ZrS2 (P63mc), +3% uniaxial strain along [11-20], other dimensions held
functional: PET-OMat-S+D3(BJ) (machine-learned potential)
lowest optical phonon at the zone centre (negative if imaginary): 24.27 cm⁻¹

AlPt2Ga (I4/mmm, #139)
functional: PET-OMat-S (machine-learned potential)
lowest optical phonon at the zone centre (negative if imaginary): 61.54 cm⁻¹

ilmenite-type NaMnCl3, (11-20) plane strained biaxially by -3%
functional: HSE
lowest optical phonon at the zone centre (negative if imaginary): 85.58 cm⁻¹

L12 ZrRh3 (Pm-3m, #221), (111) in-plane biaxial strain of +3.6%, no out-of-plane cell relaxation
functional: r²SCAN
lowest optical phonon at the zone centre (negative if imaginary): 118.7 cm⁻¹

Sr2Ru4Ge2AsP (Amm2), -1% biaxial strain in the (100) plane
functional: GGA-PBEsol
lowest optical phonon at the zone centre (negative if imaginary): 112.1 cm⁻¹

Ga5N3P2 (R3m, #160)
functional: r²SCAN
lowest optical phonon at the zone centre (negative if imaginary): 66.22 cm⁻¹

CuPt-ordered InAlP2
functional: GGA-PBEsol
lowest optical phonon at the zone centre (negative if imaginary): 75.15 cm⁻¹
mean lattice thermal conductivity at 300 K: 35.41 W/(m K)
lattice thermal conductivity across the c axis at 300 K: 39.95 W/(m K)
lattice thermal conductivity along the c axis at 300 K: 26.33 W/(m K)
mean lattice thermal conductivity at 300 K with a single isotope of each element: 35.54 W/(m K)

Mg3ZnGa2Al3 (P-62m)
functional: SevenNet-0 (machine-learned potential)
lowest optical phonon at the zone centre (negative if imaginary): 72.83 cm⁻¹

chalcopyrite CuGaSe2, (110) plane strained biaxially by +1.5%
functional: r²SCAN
lowest optical phonon at the zone centre (negative if imaginary): 66.07 cm⁻¹

alpha-GeSe (Pnma), +1% uniaxial strain along [010], other dimensions held
functional: rVV10
lowest optical phonon at the zone centre (negative if imaginary): 22.61 cm⁻¹

Ba4N2HBr (R-3m, #166), (0001) plane strained biaxially by -1.5%
functional: r²SCAN
lowest optical phonon at the zone centre (negative if imaginary): 25.76 cm⁻¹
mean electronic relative permittivity: 5.468
long-wavelength refractive index (mean over directions): 2.338

Ti4ZrC4 (I4/m)
functional: GFN1-xTB (tight binding)
lowest optical phonon at the zone centre (negative if imaginary): 172.6 cm⁻¹

LiH4WNS4 (I-4)
functional: PET-MAD-S 1.6+D3(BJ) (machine-learned potential)
lowest optical phonon at the zone centre (negative if imaginary): -109.0 cm⁻¹

MgZn5S3Se3 (P3m1, #156)
functional: r²SCAN
lowest optical phonon at the zone centre (negative if imaginary): 33.84 cm⁻¹
lattice thermal conductivity across the c axis at 300 K: 13.41 W/(m K)
mean lattice thermal conductivity at 300 K with a single isotope of each element: 12.04 W/(m K)

NiAg3 (Pmmm, #47)
functional: MACE-MPA-0 (machine-learned potential)
remark: doubtful: it relaxed to a cell whose proportions differ from the given one's by over 8%
lowest optical phonon at the zone centre (negative if imaginary): 75.91 cm⁻¹

Mg4AgAl (I422, #97)
functional: HSE
lowest optical phonon at the zone centre (negative if imaginary): 95.48 cm⁻¹

D022 TaAl3
functional: HISS+SOC
lowest optical phonon at the zone centre (negative if imaginary): 170.9 cm⁻¹

Sr2CaGaN3 (P4/mmm, #123)
functional: SevenNet-l3i5 (machine-learned potential)
lowest optical phonon at the zone centre (negative if imaginary): 61.26 cm⁻¹

Fr4CuBr3 (Cmmm, #65)
functional: GGA-PBEsol
lowest optical phonon at the zone centre (negative if imaginary): 18.11 cm⁻¹
mean electronic relative permittivity: 3.263
long-wavelength refractive index (mean over directions): 1.806

Mn6N (P-31m, #162), (0001) plane strained biaxially by -1.6%
functional: GGA-PBEsol
lowest optical phonon at the zone centre (negative if imaginary): 192.0 cm⁻¹

BaMnCoP2 (I-4m2)
functional: r²SCAN
lowest optical phonon at the zone centre (negative if imaginary): 97.82 cm⁻¹

Li4SrAs2 (R-3m, #166)
functional: GGA-PBEsol
lowest optical phonon at the zone centre (negative if imaginary): 88.52 cm⁻¹
mean electronic relative permittivity: 8.591
mean lattice thermal conductivity at 300 K: 3.429 W/(m K)
lattice thermal conductivity across the c axis at 300 K: 3.740 W/(m K)
lattice thermal conductivity along the c axis at 300 K: 2.805 W/(m K)
mean lattice thermal conductivity at 300 K with a single isotope of each element: 3.451 W/(m K)

Y5B (R-3m, #166)
functional: GGA-PBEsol
lowest optical phonon at the zone centre (negative if imaginary): 35.33 cm⁻¹

Ta3NbMo2 (P4/mmm, #123)
functional: GGA-PBEsol
lowest optical phonon at the zone centre (negative if imaginary): 60.13 cm⁻¹
resistivity from phonons at 300 K (in the basal plane): 10.08 μΩ cm
resistivity from phonons at 300 K (along c): 15.47 μΩ cm
electron-phonon coupling constant λ: 0.618
electrons' mean free path at 300 K: 6.396 nm

TiNi2Pb (Fm-3m)
functional: LDA
lowest optical phonon at the zone centre (negative if imaginary): 112.4 cm⁻¹

TiAg3 (P63/mmc), -2% biaxial strain in the (0001) plane
functional: EAM (force field)
lowest optical phonon at the zone centre (negative if imaginary): 72.22 cm⁻¹

AgCd2GaTe4 (I-42m)
functional: PET-OMat-S (machine-learned potential)
lowest optical phonon at the zone centre (negative if imaginary): 31.76 cm⁻¹
mean lattice thermal conductivity at 300 K: 2.239 W/(m K)
lattice thermal conductivity across the c axis at 300 K: 2.239 W/(m K)
lattice thermal conductivity along the c axis at 300 K: 2.238 W/(m K)
mean lattice thermal conductivity at 300 K with a single isotope of each element: 2.255 W/(m K)

NbMo3 (Immm, #71)
functional: HSE03
lowest optical phonon at the zone centre (negative if imaginary): 181.9 cm⁻¹

Nb2MoAl (Ama2, #40)
functional: GGA-PBEsol
lowest optical phonon at the zone centre (negative if imaginary): 25.10 cm⁻¹

Sr2IrH5 (I4mm)
functional: LDA
lowest optical phonon at the zone centre (negative if imaginary): 118.4 cm⁻¹

SrGa2B2N (I4/mmm, #139), at 5 gigapascals
functional: GGA-PBEsol
lowest optical phonon at the zone centre (negative if imaginary): 116.7 cm⁻¹

MgV4GaC2 (P-6m2, #187)
functional: GGA-PBEsol
lowest optical phonon at the zone centre (negative if imaginary): 91.35 cm⁻¹
resistivity from phonons at 300 K (in the basal plane): 25.29 μΩ cm
resistivity from phonons at 300 K (along c): 134.1 μΩ cm
electron-phonon coupling constant λ: 0.269
electrons' mean free path at 300 K: 6.260 nm